PET-OMat-S (machine-learned potential) predicts that Au₃Mo (space group I4/mmm) has a heat of formation of 0.32 eV per atom.
SevenNet-0 (machine-learned potential) gives NiGe₂ (space group Fm3̄m) a polycrystalline Poisson's ratio ν (Hill average) of 0.419, an isotropic aggregate VP of 4.160 km/s, a polycrystalline shear wave velocity of 1.556 km/s and a Debye temperature (elastic) of 209.4 K.
r2SCAN gives TiTaSi (space group P4/mbm) ((1,1) superlattice) an average DOS within approximately ±0.4 eV of the Fermi level of 0.575 states/eV per atom.
PBEsol+SOC predicts that Co2PtNi3 (space group P3m1) has a magnetic moment per atom of 0.94 μB per atom.